Calculated properties

Calculations on TaVPd10 (space group C2/m) (on the lattice of HfTaPd10) with PBEsol yield a calculated band gap of 0.00 eV.
Calculations on HfAu5Al (space group P4/mmm) with HSE12s yield a calculated band gap of 0.00 eV.
Calculations on vacancy-ordered double perovskite Cs2PbCl6 (on the lattice of Cs2GeCl6) with GW (G₀W₀@r²SCAN) yield a calculated band gap of 3.56 eV.
Calculations on orthorhombic CsPbBr3 (+1.6% uniaxial strain along [001], other dimensions held) with HISS yield a calculated band gap of 4.03 eV.
Calculations on tetragonal SrNiAlGe2 (space group I4mm, no. 107) with AM05 yield a calculated band gap of 0.00 eV.
With HSE06, we obtain for orthorhombic InGaB2N4 (space group Amm2, no. 38) (+3.6% uniaxial strain along [010]) a calculated band gap of 3.07 eV.
Calculations on orthorhombic ScCoZn (space group Imma, no. 74) with r²SCAN yield a calculated band gap of 0.00 eV.
Calculations on tetragonal Ti6Mn4FeRu (space group I4/mmm, no. 139) with PBEsol yield a calculated band gap of 0.00 eV.
Calculations on trigonal Sn3GeS2Se6 (space group P3m1, no. 156) with HSE06+D3(BJ) yield a calculated band gap of 0.69 eV.
Calculations on hexagonal Sb2Te (space group P-3m1) (+1.6% uniaxial strain along [1-100]) with HSE06+D3(BJ) yield a calculated band gap of 0.00 eV.
With HSE06, we obtain for rhombohedral BSiPN4 (space group R3, no. 146) a calculated band gap of 5.64 eV.
With PBEsol, we obtain for rhombohedral Ga3ScO6 (space group R-3, no. 148) a calculated band gap of 2.63 eV.